Task: estimate the LDA result for CuReS2Se2 (space group P3m1) (remark: doubtful: it includes the strain energy of another functional's geometry).
Answer: heat of formation -0.06 eV/atom

Task: estimate the PBE+D3(BJ) result for ZnSiN2 (space group P-6m2).
Answer: heat of formation 0.35 eV/atom

Q: What does PBE give for Sr2Zn4TlIn (space group R-3m) (remark: doubtful: it includes the strain energy of another functional's geometry)?
A: The heat of formation is -0.15 eV/atom.

Q: What does PBEsol give for LiInSe2 (space group P3m1)?
A: The heat of formation is -0.77 eV/atom.